Task: estimate the r²SCAN+rVV10 result for Rb2NaRhF6 in Fm-3m.
Answer: ρ 4.60 g cm⁻³, formation energy with respect to competing phases -70 meV atom⁻¹ and cohesive energy (E$_{coh}$) 4.09 eV/atom
Measurements on it find a density of 4.42 g/cm³ (elpasolite, powder).

Task: estimate the r²SCAN+U result for Na3CuFe2O6 in R-3m.
Answer: ρ 4.47 g cm⁻³ and formation energy with respect to competing phases 43 meV atom⁻¹

Q: What does PBE give for Ca2CrVO6 in P21/c?
A: The ρ is 4.30 g cm⁻³, the formation energy with respect to competing phases is 50 meV atom⁻¹ and the cohesive energy (E$_{coh}$) is 5.81 eV/atom.

Task: estimate the r2SCAN result for MoReB$_4$ in P$\bar{6}$m2.
Answer: ρ 9.71 g cm⁻³, formation energy with respect to competing phases 57 meV atom⁻¹, cohesive energy (E$_{coh}$) 6.72 eV/atom and density of states at the Fermi energy 0.28 per eV per atom

Task: estimate the r²SCAN+U result for NiCoF$_6$ in P2$_1$/c.
Answer: ρ 4.15 g cm⁻³ and formation energy with respect to competing phases 24 meV atom⁻¹

Q: What does r²SCAN+rVV10 give for TlCuTa$_2$S$_4$ in P3m1?
A: The ρ is 8.54 g cm⁻³, the formation energy with respect to competing phases is 31 meV atom⁻¹, the cohesive energy (E$_{coh}$) is 5.41 eV/atom and the density of states at the Fermi energy is 0.23 per eV per atom.

Task: estimate the r²SCAN+D4 result for NbSeI in R3m.
Answer: ρ 6.17 g cm⁻³ and formation energy with respect to competing phases -33 meV atom⁻¹

Task: estimate the r2SCAN result for Cu(NO$_3$)$_2$ in C2/c.
Answer: ρ 2.30 g cm⁻³, formation energy with respect to competing phases 32 meV atom⁻¹ and cohesive energy (E$_{coh}$) 3.73 eV/atom

Q: What does PBE give for TaFe$_6$Ge$_6$ in P6/mmm?
A: The ρ is 8.95 g cm⁻³, the formation energy with respect to competing phases is 26 meV atom⁻¹, the cohesive energy (E$_{coh}$) is 4.76 eV/atom and the density of states at the Fermi energy is 0.65 per eV per atom.

Task: estimate the r2SCAN result for Sr$_4$LaRh$_{12}$ in I$\bar{4}$m2.
Answer: ρ 8.65 g cm⁻³, formation energy with respect to competing phases 130 meV atom⁻¹, cohesive energy (E$_{coh}$) 4.69 eV/atom and density of states at the Fermi energy 0.81 per eV per atom

Task: estimate the r2SCAN result for CuFe$_2$VS$_4$ in P$\bar{4}$2m.
Answer: ρ 3.73 g cm⁻³, formation energy with respect to competing phases 26 meV atom⁻¹ and cohesive energy (E$_{coh}$) 4.43 eV/atom

Q: What does r²SCAN+rVV10 give for gamma-MnS in P6$_3$mc?
A: The ρ is 3.43 g cm⁻³, the formation energy with respect to competing phases is -62 meV atom⁻¹ and the cohesive energy (E$_{coh}$) is 4.37 eV/atom.
Experimentally, it has a density of 3.248 g/cm³ (wurtzite). Experimentally, MnS (NaCl type, Fm-3m) has a cohesive energy of 182.6 kcal/mol.

Task: estimate the r²SCAN+rVV10 result for BiBO$_3$ in R32.
Answer: ρ 6.83 g cm⁻³, formation energy with respect to competing phases 56 meV atom⁻¹ and cohesive energy (E$_{coh}$) 5.43 eV/atom

Task: estimate the r²SCAN+U result for K$_2$CuMnF$_6$ in P4/mmm.
Answer: ρ 3.76 g cm⁻³ and density of states at the Fermi energy 0.195 per eV per atom

Task: estimate the r²SCAN+rVV10 result for MnRuCl6 in R3.
Answer: ρ 3.40 g cm⁻³, formation energy with respect to competing phases -16 meV atom⁻¹, cohesive energy (E$_{coh}$) 3.39 eV/atom and density of states at the Fermi energy 0.36 per eV per atom

Task: estimate the r²SCAN+rVV10 result for Mo$_4$O$_9$ in P3m1.
Answer: ρ 4.29 g cm⁻³, formation energy with respect to competing phases 247 meV atom⁻¹ and cohesive energy (E$_{coh}$) 5.71 eV/atom